Compound  Space group  System  Functional  Remark  Result  observed
BeAl2SiN4  Pc  -  r²SCAN  -  static dielectric constant 8.6  -
TaRe3C2  P-6m2  -  r²SCAN  -  bulk modulus 374 GPa  -
W3Si2O13  P1  -  r²SCAN+U  -  energy above competing phases 40 meV/atom  -
Zr3Nb5Cu4  P4/mmm  -  r²SCAN  the magnetic order is undecided  largest atomic moment 0.20 μB; magnetisation 0.02 T; size of the spin polarisation at Fermi level 2 %; lead of parallel spins over the best other order 0.0 meV per magnetic atom  -
Y3Se4  Pm-3m  -  r²SCAN+rVV10  -  net magnetic moment 0.00 μB/atom  -
ZrNb6  R-3  (10-10)-oriented surface  r²SCAN  -  work function 4.18 eV  -
bismuth zirconate (Bi2Zr2O7)  P212121  -  r²SCAN  -  net magnetic moment 0.00 μB/atom  -
CaGdTiNbO7  Imma  -  r²SCAN  -  volume 12.4 Å³/atom  -
Cs2CdSnTe4  C2/c  -  HSE06  -  volume 44.9 Å³/atom  -
Tl4PdI6  P4/mnc  (210)-oriented surface  r²SCAN+rVV10  -  surface energy 0.24 J/m2  -
LuCu2Zn2P3  R-3m  -  r²SCAN  -  density 6.65 g/cm³; energy above competing phases 35 meV/atom; cohesive energy 3.74 eV/atom; states at Fermi level 0.08 per eV per atom  -
Ti2Ni2Cd  P4/mbm  -  r²SCAN  -  spin polarisation of the current, negative for the minority spin 0.00 %; lowest plasma frequency of any direction 2.91 eV; highest plasma frequency of any direction 5.16 eV; resistivity times mean free path 13.1 10⁻¹⁶ Ω m²; resistivity times mean free path, along the best axis 7.6 10⁻¹⁶ Ω m²; resistivity times mean free path, along the worst axis 20.4 10⁻¹⁶ Ω m²  -
TaNi2Pt  I4/mmm  -  r²SCAN  -  density 15.43 g/cm³; energy above competing phases 53 meV/atom; cohesive energy 6.19 eV/atom; states at Fermi level 0.36 per eV per atom  -
PbBi4Ta2O11Te  P2/c  (100)-oriented surface  r²SCAN  -  ionization energy 5.37 eV  -
alpha-GeTe  R3m  -  r²SCAN  -  electronic permittivity 36.87  electronic permittivity 36 (295 K)
Ca4HfN4  Cmcm  -  r²SCAN  -  theoretical band gap 1.95 eV  -